First-principles data

crystal, symmetry, functional, remark, formation energy [eV/atom]
Be3MgS2Te2, No. 160, DFT-PBE, -, -0.72
LaCu2Si2, No. 139, PET-OMat-S (machine-learned potential), -, -0.60
WCrN, No. 129, DFT-PBE, -, -0.15
ZrTi4N5, No. 87, MACE-MPA-0 (machine-learned potential), -, -1.73
PbMoO3Se, Amm2, DFT-PBEsol, -, -1.26
ZrScInC, No. 187, DFT-r2SCAN, -, -0.78
Hf3ZrN2, No. 38, SCAN, doubtful: it includes the strain energy of another functional's geometry, -1.39
Bi2IrAlO6, No. 123, DFT-PBEsol, -, -1.31
Li2AuZnCd4, No. 160, DFT-PBE, -, -0.20
Na2Zn2CSe, P4mm, PET-OMat-S (machine-learned potential), -, -0.03
Y2AlGaO6, No. 146, SCAN, doubtful: it includes the strain energy of another functional's geometry, -3.18
CrMoN2, Pmm2, DFT-PBEsol, -, -0.58
SnSi11, No. 5, DFT-r2SCAN, -, 0.05
PbSnSbH, No. 38, rev-vdW-DF2, -, 0.28
cubic Ba2BiTaO6, Fm-3m, revTPSS, doubtful: it includes the strain energy of another functional's geometry, -2.57
Cd4SSe3, Cm, RPBE, doubtful: it includes the strain energy of another functional's geometry, -0.62